Calculated properties

YBC (P-6m2) was studied in DFT-r2SCAN, where its density equals 5.809 g/cm³, its mean distance to the nearest neighbour equals 2.052 Å, its mean distance from B to its 3 nearest neighbours equals 1.744 Å and its mean distance from C to its 3 nearest neighbours equals 1.744 Å.
Within DFT-r2SCAN, Rb2AgF3 (rubidium silver fluoride) (#71) is found to have a density of 4.790 g/cm³, a mean distance to the nearest neighbour of 2.572 Å, a lattice constant a of 3.789 Å, a lattice constant b of 5.470 Å, a lattice constant c of 11.23 Å and a mean distance from the Rb site to its 6 nearest neighbours of 2.765 Å.